| crystal | theory | theoretical least direct gap [eV] | theoretical band gap with spin-orbit coupling [eV] | theoretical least direct gap with spin-orbit coupling [eV] |
|---|---|---|---|---|
| beta2-Na2ThF6 | HSE | 9.16 | 8.92 | 9.01 |